Calculated properties

formula, space group, system, method, remark, a_iso(²⁷Al) [MHz], axial part b of the aluminum-27 hyperfine interaction (A∥ = A_iso + 2b) [MHz]
AlN, -, "ruthenium dopant on an aluminum site (Ru(Al)), charge 0, spin 1/2, about C1 symmetry, nucleus: Al with 4 N at 1.88 to 1.89 Å, 3.15 Å from the atom with the most spin", PBEsol on HSE06 geometries, the isotropic part lacks core polarization, 19.4, 1.08
alpha-Al2O3, R-3c, "Y on Al's site next to Zr on Al's site, charge 0, spin 1/2, about C3 symmetry, nucleus: Al with 6 O at 1.84 to 2.01 Å, 3.52 Å from the atom with the most spin, mean of 3 alike", HSE, the isotropic part lacks core polarization, 3.63, 0.56